With hybrid DFT (HSE06), we obtain for Fe on Al's site in alpha-Al2O3 (space group R-3c) (in its lowest form at each charge) (remark: the supercell may bias an open shell's anisotropy; not checked against measurements) an ε(0/-1) − E_VBM at ΔV/V = -1.5% (hydrostatic) of 4.297 eV, an ε(0/-1) − E_VBM at ΔV/V = +1.5% (hydrostatic) of 4.170 eV, a CTL (0/-1) referenced to the valence band edge, -2% in-plane biaxial strain on (001) of 4.307 eV, a CTL (0/-1) referenced to the valence band edge, +2% in-plane biaxial strain on (001) of 3.921 eV, a Fermi level above E_V at which the stable charge state changes between 0 and -1, for the lowest-energy defect orientation at -1% strain under uniaxial stress along [100] of 4.238 eV and a Fermi level above E_V at which the stable charge state changes between 0 and -1, for the lowest-energy defect orientation at +1% strain under uniaxial stress along [100] of 4.173 eV.
Calculations on an O atom (bonded to 4 In at 2.12 to 2.31 Å) in a-InGaO (In:Ga = 3:1) (quenched sample no. 4, free of defects) with HSE06 on r²SCAN geometries (remark: such values missed their lab check; a learned potential made the glass) yield a ¹⁷O quadrupole coupling C_Q (eQV_zz/h) of 2.49 MHz.
With transition-state theory on r²SCAN+rVV10, we obtain for bis(ethylcyclopentadienyl)ruthenium adsorbed on Ru(0001) precovered with one monolayer of H in threefold fcc hollows (A = 1.01 nm², P = 10 Pa) (remark: not checked against measurements; another reaction may be faster) a log10 of the equilibrium fractional coverage by the intact molecule at 250 °C, ignoring reactions of -4.5.
Calculations on atomic C adsorbed on Ru/Si-terminated CsCl-type RuSi(110) with r²SCAN+rVV10//rev-vdW-DF2 (remark: the same calculation in rev-vdW-DF2 missed its lab check) yield a formation energy (reference species: CH4(g), H2(g)) of 2.30 eV.
With LAK with a full core hole on r²SCAN geometries, we obtain for an O atom (neighbours Ga at 1.85 Å (which has 4 O), Zn at 2.00 Å (4 O), In at 2.11 Å (5 O)) in amorphous InGaZnO4 of low density (4.75 g/cm³) (defect-free, quenched sample 1, 1 eV broadening, energy scale calibrated to ZnO's measured peak) (remark: not checked against measurements; a learned potential made the glass) an O K-edge XANES peak height (absolute cross section, peak 1 of 3) of 1.08 Mb, a σ_abs at O K-edge peak 2 of 3 of 0.66 Mb and a maximum cross-section of the 3rd of 3 peaks in the O K-edge absorption spectrum of 0.61 Mb.
With DFT (r2SCAN), we obtain for a free-standing 0.67 nm thick (111) film of Ta (space group Im-3m) (7 atomic layers) (remark: magnetic here, unlike the bulk, perhaps spuriously) a geometry-optimised interlayer separation (layers 1 and 2 from the top) of 0.723 Å, a geometry-optimised interlayer separation (layers 2 and 3 from the top) of 0.799 Å and a geometry-optimised interlayer separation (layers 3 and 4 from the top) of 1.034 Å.
With rev-vdW-DF2, we obtain for an adsorbed Mg monomer on clean θ-TaN(0001) (Ta-terminated) (remark: the same calculation in r2SCAN+rVV10 missed its lab check on metal adatoms) an adatom adsorption energy E_ads (gas-phase atom as zero, negative if bound) of -2.121 eV.
With ωB97M-V//ωB97X-D3(BJ), we obtain for the gas-phase dissociation GaCl(NEtMe)⁺ → GaCl + NEtMe⁺ (rearranged) (remark: not checked against measurements; the ion is at best metastable) a dissociation energy (T = 0 K) of -1.00 eV.
Calculations on F substituting for N at the 180° domain wall on (10-10) in wurtzite GaN (IDB*-type inversion domain wall (zigzag), defect in the +2 charge state, areal defect density 1/99 Å⁻², flat-wall migration) with r²SCAN+rVV10 (remark: not checked against measurements) yield an E_b of the pristine domain wall (same wall area) of 3.439 eV.
Calculations on an In atom (bonded to 5 O; to 6 O without the defect; 2.63 Å from the defect) at an O vacancy (charge 0; the missing O was bonded to 1 In, 1 Ga and 2 Zn; nearest metals Ga at 1.7 Å, Zn at 1.8 Å, Zn at 1.9 Å, In at 2.6 Å and Ga at 3.3 Å) in a-InGaZnO (In:Ga:Zn = 3:1:2) with DFT (r2SCAN) (remark: not checked against measurements; a learned potential made the glass; with the core hole its sign may differ) yield an In 1s BE shift (initial state only) vs. mean In BE of the defect-free film of 0.41 eV and an initial-state contribution to the In 1s binding energy shift, referenced to the same atom with no defect present of 0.20 eV.
With DFT (r2SCAN), we obtain for F interstitial in 1:4:1 (In:Ga:Zn) amorphous In-Ga-Zn oxide (q = -1, fluoride, d(F–Ga) = 1.95 Å, d(F–In) = 2.33 Å, 2.38 Å) (remark: a learned potential made the glass) a highest local vibrational mode frequency of the defect (harmonic, frozen host) of 412 cm-1 and a Bader effective charge of that F of -0.81 e.
With transition-state theory on RPBE//r²SCAN+rVV10, we obtain for the ligand transfer O* + CF4 → O-CF3* + F*, which hands F to a top Hf atom (originally bonded to 6 O) on m-HfO2(-111), clean surface (simulation cell with a 1.31 nm² cross-section parallel to the surface) (remark: not checked against measurements) a log10 of the rate per vacant site in s⁻¹ for barrier crossing from the gas phase, 1 Torr and 150 °C of -25.2, a log10 of the rate per vacant site in s⁻¹ for barrier crossing from the gas phase, 1 Torr and 250 °C of -19.9 and a log10 of the rate per vacant site in s⁻¹ for barrier crossing from the gas phase, 1 Torr and 350 °C of -16.3.
Calculations on Ge–O bond cleavage in Ge(GeH3)3–OH (germanium cluster model) by H3PO4 in aqueous solution (3 additional explicit water molecules, 1 M etchant, associative mechanism) with ωB97M-V/C-PCM//B3LYP-D4 (remark: this method missed its lab check; no saddle was found, so a constrained structure stands in for it) yield a Gibbs free energy change at 25 °C from the separated reactants to transition state 1 (Ge-O bond-forming step) of 69.7 kJ mol⁻¹.
Calculations on gaseous Pt(SiH2CH3)(MeCp)(CH3)2 with ωB97X-D3(BJ) yield a dipole moment μ of 2.06 D.
Calculations on the gas-phase reaction IrCp(CO)(PMe3) → IrCp(CO) + PMe3 with a collision-limit estimate on ωB97M-V//PBE0-D3(BJ) (remark: not checked against measurements; a ground state's spin is unsure) yield a log10 k_∞ (s⁻¹), upper bound, 200 °C of -13.3, a log10 k_∞ (s⁻¹), upper bound, 300 °C of -7.6 and a log10 k_∞ (s⁻¹), upper bound, 400 °C of -3.6.
Calculations on a surface W atom (bonded to H and 10 W, and to C and Ga of the adsorbate; level with the adsorbate-free surface's top heavy atom) beside reacted GaEt3 (split into C4H10Ga (on W) and C2H5 (on W)) on bare W(110) (coverage 0.88 per nm²) with RPBE ΔSCF on r²SCAN+rVV10 geometries (remark: its lab check passed, but had no case like this; other products may be lower) yield a W 4f7/2 binding energy (referenced to the Fermi level, calibrated to one measured line) of 31.29 eV and a XPS chemical shift of W 4f7/2 from the substrate component of -0.11 eV.
Calculations on the Va_Ge–Ti_Ge pair in rutile germania (in the energetically most favorable arrangement on its migration route) with DFT (r2SCAN) (remark: a rival form or path lies close; an unsure charge correction; not checked against measurements) yield a defect relaxation volume in charge state -4 at E_F = E_VBM of 14.5 Å^3 and a relaxation volume for q = -4, E_F at the CBM of -18.4 Å^3.
With RPBE on r²SCAN+rVV10 geometries, we obtain for single Fe atom on suspended 1H-MoS2 monolayer with a 21.8° 5-7 tilt grain boundary having S-S bonds (remark: not checked against measurements; a trap on the path costs more to leave; leaving the opening costs more) a barrier to cross the sheet from its landing position of 0.01 eV.
With ωB97M-V//ωB97X-D3(BJ), we obtain for the gas-phase dissociative electron attachment e⁻ + SiH2Ph → SiHPh⁻ + H (remark: not checked against measurements) a 0 K thermochemical limit for the reaction of 1.66 eV.
With r²SCAN+rVV10, we obtain for single Al atom on freestanding 1H-WSe2 monolayer with two adjacent Se column vacancies (four Se atoms missing) (remark: this method missed its lab check) a −ΔE_ads at the most stable site, relative to the free atom of 3.28 eV, an energy at the penetration transition state, referenced to the free atom of -2.62 eV, an energy relative to bulk Al at its deepest site of 0.45 eV, an energy of the penetration transition state referenced to bulk Al of 1.12 eV, an energy of the lowest-energy site referenced to the adatom on the pristine sheet of -2.33 eV and a relative energy of the pass-through transition state (zero: adatom on pristine sheet) of -1.66 eV.
Calculations on wurtzite AlN with B on 16.7% of the cation sites and Lu on 16.7% of the cation sites (stress-free, one quasi-random Al32B8Lu8N48 cell) with DFT (LDA) (remark: not checked against measurements) yield a lattice parameter a of 3.140 Å and a cell length c of 4.830 Å.
Calculations on the initial uptake of bis(cyclopentadienyl)dimethylhafnium after the inhibitor bis(dimethylamino)dimethylsilane (100 Pa; a layer with a one-molecule gap in each cell wherever it stays) on bare W(110) against amorphous Si3N4 having 4.3 NH2 and 4.3 NH sites per nm² (precursor pressure of 10 Pa) with transition-state theory on rev-vdW-DF2//r²SCAN+rVV10 (no better than guessing on published processes) (remark: this method missed its lab check on sticking probabilities; first steps on ideal surfaces, not a film's selectivity; one patch of a glass that a learned potential made; the limits are for a further step that takes 1 s or no time; the slab has a lower form; this approach missed its lab check on selectivity; uptake on W(110) is rough) yield a lower bound on the orders of magnitude by which uptake is faster on W(110) than on Si3N4 at 250 °C of 0.5, a lower bound on the orders of magnitude by which uptake is faster on W(110) than on Si3N4 at 350 °C of -1.8, an upper end of the range of log10(rate on W(110) / rate on Si3N4) for uptake at 250 °C of 9.0 and an upper end of the range of log10(rate on W(110) / rate on Si3N4) for uptake at 350 °C of 8.7.
Calculations on the gas-phase dissociative electron attachment e⁻ + Zr(NCO)(OMe)3 → Zr(NCO)(OMe)2⁻ + OCH3 with ωB97M-V//ωB97X-D3(BJ) (remark: not checked against measurements) yield a 0 K thermochemical limit for the reaction of 4.23 eV.
With hybrid DFT (HSE06), we obtain for Al on N's site in a stack of monoclinic HfO2(010) between TiN(001) electrodes (2.4 Å from the electrode's outer plane at interface 1, at a site bonded to 5 Ti, 9.4×10¹³ per cm²) (remark: one site in one model; the defect moves or rebonds away from this site; only its sign was checked against measurements) a change in electron barrier height, ΔΦ_B,n (positive = higher EWF) of 0.22 eV.